First-principles data

A surface Mo atom (bonded to H and 10 Mo, and to Al of the adsorbate; level with the adsorbate-free surface's top heavy atom) beside intact adsorbed AlHMe2 on bare Mo(110) slab (coverage 0.89 per nm²) was studied in r²SCAN+rVV10 (remark: partly dissociated, with a bond stretched by over 18%; at best metastable, as a reacted form is lower), where its internuclear distance of the molybdenum-hydrogen bond equals 1.82 Å, its shortest Mo–Mo bond length equals 2.68 Å, its length of the longest molybdenum–molybdenum bond equals 3.16 Å and its surface–adsorbate Mo–Al bond length equals 2.67 Å.